BEEF-vdW gives Ga$_4$Bi$_3$N (gallium bismuth nitride) [No. 221] a bulk modulus of 44 GPa.
hybrid DFT (HSE06) gives Y$_2$Co$_4$Si$_3$P [No. 99] (+2% uniaxial strain along [110]) a density of states within about 0.2 eV of the Fermi level of 0.273 states/eV per atom, a spin polarisation near the Fermi level of 20.25 % and a largest spin moment on one atom of 0.893 μB.
rev-vdW-DF2 gives WReS$_4$ (tungsten rhenium sulfide) [No. 164] a volume of 17.8 Å³ per atom.
DFT (r2SCAN) gives Zr$_{12}$In$_2$BiSb (zirconium indium bismuth antimonide) [No. 202] a formation energy of -0.34 eV per atom.
DFT (r2SCAN) gives the Mn-Ni-Bi compound MnNi$_2$Bi [No. 123] a volume of 15.0 Å³ per atom.
PBEsol+DMFT gives K$_2$BiRuO$_6$ (potassium bismuth ruthenium oxide) [No. 225] (on the lattice of K2NbRuO6) a largest lasting moment of a d shell in the paramagnet of 2.344 μB and a largest instantaneous moment of a d shell of 2.657 μB.
hybrid DFT (HSE06) predicts that Na$_2$CdBr$_4$ (sodium cadmium bromide) [No. 65] (-2.25% uniaxial strain along [001]) has an onset of strong absorption (10 per μm) of 5.355 eV, a reflectance at 589 nm of 7.755 %, a refractive index at 589 nm of 1.772, an extinction coefficient at 589 nm of 0.000, a refractive index at 193 nm of 2.168 and an extinction coefficient at 193 nm of 0.524.
DFT-PBEsol predicts that the Ca-Au-Ga compound CaAu$_3$Ga [No. 107] (on the lattice of SrAu3Ga) has a density of states within about 0.2 eV of the Fermi level of 0.415 states/eV per atom.
hybrid DFT (HSE06) gives the Ti-Au-Ni-Ga compound TiAuNiGa [No. 216] (on the lattice of TiPdNiGa) a calculated band gap of 0.00 eV.
hybrid DFT (HSE06) predicts that ordered Sr$_2$Mg$_{0.5}$Zn$_{0.5}$Sb$_2$ [No. 8] (+1.5% biaxial strain in the (001) plane, other dimensions held) has a calculated smallest direct gap of 1.242 eV.
hybrid DFT (HSE06) predicts that Ca$_2$OsBiO$_6$ (calcium osmium bismuth oxide) [No. 148] (-3% biaxial strain in the (0001) plane, other dimensions held) has a mean distance to the nearest neighbour of 2.038 Å, a shortest distance from O to its first shell of neighbours of 1.948 Å and a longest distance from O to its first shell of neighbours of 1.948 Å.
G0W0+BSE gives ZnNi$_2$Br$_6$ (zinc nickel bromide) [No. 162] (on the lattice of CdNi2Br6) a binding energy of the lowest direct exciton of 3.188 eV and an energy of the lowest bright exciton of 4.763 eV.
DFT (r2SCAN) predicts that the Ca-Au-Bi compound CaAu$_4$Bi$_2$ [No. 166] has a density of 12.07 g/cm³, a mean distance to the nearest neighbour of 2.916 Å, a lattice constant a of 4.872 Å, a lattice constant c of 25.01 Å and a mean distance from the Bi site to its 4 nearest neighbours of 2.904 Å.
WC gives LiGaCl$_4$ (lithium gallium chloride) [No. 82] a calculated smallest direct gap of 4.867 eV.
SCAN gives hcp Ta (remark: doubtful) a mean Fermi velocity of 4.712 10⁵ m/s.
DFT-PBEsol gives the Ti-Co-Cu-Al compound Ti$_4$CoCu$_8$Al$_3$ [No. 123] (+1.6% biaxial strain in the (001) plane, other dimensions held) a density of states within about 0.4 eV of the Fermi level of 0.766 states/eV per atom, a spin polarisation near the Fermi level of -8.23 %, a largest spin moment on one atom of 1.321 μB, an energy relative to the unstrained cell of 5.801 meV/atom and a mean in-plane stress, positive in tension of 4.319 GPa.